Simulation summary

According to DFT (r2SCAN), monoclinic Li₃Nd₂PmSe₆ [C2/m] has a distance to the next valence band of 0.17 eV.